Calculated properties

At the HSE06 level, Zr3KO6 (Cm) shows a calculated energy band gap of 0.0 eV. At the r2SCAN level, Cr2Mo2C3 (C2/m) (uniaxially strained by +1.5% along [010]) shows a calculated energy band gap of 0.0 eV. According to HSE06, Al2Pd5Y (I4/mmm) has a calculated energy band gap of 0.0 eV. At the r2SCAN level, AgGaTe2 (Amm2) (-2.4% uniaxial strain along [010], other dimensions held) shows a calculated energy band gap of 0.0 eV. As measured, unstrained AgGaTe2 (chalcopyrite, I-42d) has a band gap of 1.32 eV (298 K, direct).